First-principles data

When Ru3Al5 (P-6m2) is calculated with PBEsol (remark: doubtful), the density of states within about 0.2 eV of the Fermi energy is 0.500 states/eV per atom.
We ran PBEsol+DMFT on TiTa3C2 (P3m1) (remark: doubtful: differences from other cells or methods may come from unequal k-meshes, smearings or other settings) and found that its maximum long-time d-shell magnetic moment in the paramagnetic phase is 0.108 μ_B, its largest instantaneous d-shell magnetic moment is 1.539 μ_B and its QP mass enhancement is 1.045.
We ran r2SCAN on Sn3Si2Ge (Imm2) (-1.5% equibiaxial strain in (001), other strain components zero) (remark: without LO-TO splitting) and found that its ω_max(Γ) is 399 cm^-1.
When Ga5AlP3As3 (P3m1) is calculated with PBEsol, the calculated energy band gap is 0.9 eV.
When TiMnRhGe (F-43m) (+1.6% (001) biaxial strain) is calculated with LAK, the strain energy Es is 7.902 meV per atom and the mean in-plane normal stress in the tension-positive convention is 5.922 GPa.
When Nb3Pd2 (I4/mmm) (-3% biaxial strain in the (001) plane) is calculated with r2SCAN (remark: without LO-TO splitting), the ω_max(Γ) is 233 cm^-1.
We ran HSE06 on TaPtZn2 (P4mm) and found that its E_form is -0.4 eV atom⁻¹.
We ran r2SCAN on SrCa2O3 (P-3m1) (at p = 2 GPa) and found that its calculated minimum direct band gap is 4.185 eV.
When Cs4HFBr2 (P2/m) is calculated with PBEsol, the low-frequency dielectric constant is 8.
We ran optB86b-vdW on Y2NiZnC (P4/mmm) and found that its density of states within about 0.2 eV of the Fermi energy is 0.821 states/eV per atom.
We ran PBEsol on Ba2BiTaO6 (C2/m) (+3% biaxial strain in the (100) plane, other dimensions held) and found that its strain energy Es is 26.70 meV per atom and its mean in-plane normal stress in the tension-positive convention is 8.472 GPa.
We ran PBEsol on MgLuAlO4 (Imma) (+1% uniaxial deformation along [010]) and found that its strain energy Es is 0.689 meV per atom and its longitudinal stress in uniaxial tension (+) or compression (−) is 1.912 GPa.
We ran PBEsol on CdAgBi (P6_3mc) and found that its lowest optical phonon frequency at Γ (imaginary shown as negative) is 36.32 cm^-1.
We ran OFR2 on Co2Pt2IrAl (P4mm) (on the lattice of Co2Pt2NiAl) and found that its magnetic moment per atom is 0.6 Bohr magnetons per atom.
We ran LDA on Ca2MgPd2 (Immm) (+2.4% (001) biaxial strain) and found that its calculated energy band gap is 0.0 eV.
When CaSiO2S (P4mm) is calculated with rMS-RPBEl, the electron effective mass m* is 0.31 m_e.
We ran HSE06+D3(BJ) on BiSbS2Te (Cm) and found that its calculated energy band gap is 0.8 eV.
When CaLaZnTaO6 (Cm) is calculated with SG4, the mean clamped-ion dielectric constant is 4.896 and the direction-averaged n(0) is 2.213.
We ran PBEsol on BiTeO (I4/mmm) (remark: without LO-TO splitting) and found that its ω_max(Γ) is 352 cm^-1.
We ran HSE06 on SiC (Imm2) (at p = 8 GPa) and found that its calculated energy band gap is 1.0 eV. As measured, SiC (6H) at ambient pressure has a band gap of 3.0 eV (indirect, approximate).
When KLiCdO2 (P3m1) is calculated with r2SCAN, the electron effective mass m* is 0.34 m_e.
We ran r2SCAN on FeCo2PdN (P4/mmm) and found that its lowest optical phonon frequency at Γ (imaginary shown as negative) is 156.4 cm^-1.
When MgIrZn (I4mm) is calculated with PBEsol, the lowest optical phonon frequency at Γ (imaginary shown as negative) is 164.3 cm^-1, the e-ph resistivity at 300 K (I ∥ ab) is 13.11 uOhm cm, the c-axis resistivity due to electron-phonon scattering at 300 K is 9.723 uOhm cm, the electron-phonon coupling constant λ is 0.277 and the electron mean free path λ (300 K) is 14.79 nm.
When IrCo2Ga3 (P4/mmm) is calculated with HSE03, the magnetic moment per atom is 0.4 Bohr magnetons per atom.